Computed values

[PET-OMat-S+D3(BJ) (machine-learned potential)] CuAu-ordered Ga2AsSb (P-4m2): atomic volume = 25.8 Å^3/atom
[GGA-PBE] Hf2SnSiO8 (#7), 2 + 2 superlattice: atomic volume = 11.5 Å^3/atom
[GGA-PBE] NiBr2, two-dimensional structure, two layers, turned 180°, Br over Br: maximum spin magnetic moment on a single atom = 1.406 μB
[MS2] GaS, two-dimensional structure, two layers, parallel, S over S: conduction band minimum below the vacuum level = 3.85 eV
[SCAN] PtPdSiGe (#7), 2 + 2 superlattice (remark: doubtful: it includes the strain energy of another functional's geometry): E_f = -0.62 eV/atom
[GGA-PBE] Ba3SrBiSb (#44), 1 + 1 superlattice: E_f = -0.83 eV/atom
[GGA-PBE] PdPtGe2 (#14), 2 + 2 superlattice: E_f = -0.47 eV/atom
[r²SCAN] NiPtAg2Cu4 (#123), 2 + 2 superlattice: density of states within about 0.4 eV of the Fermi energy = 0.382 states/eV per atom
[GGA-PBEsol] ZnCdSeTe (#115), 4 + 4 superlattice: atomic volume = 27.8 Å^3/atom
[PBE+SOC] GeSe, two-dimensional structure, two layers, parallel, Ge over Se (remark: doubtful): E_vac − E_VBM = 5.72 eV
[vdW-DF-C09] BiSbSe3, two-dimensional structure, two layers, parallel, Se over a deeper Se: calculated electronic band gap = 0.41 eV
[Stillinger-Weber (force field)] Cd4Zn2Se3S3 (#7), 2 + 2 superlattice: polycrystalline shear modulus in the Voigt-Reuss-Hill approximation = 34.98 GPa, isotropic Young's modulus in the Voigt–Reuss–Hill (VRH) scheme = 88.89 GPa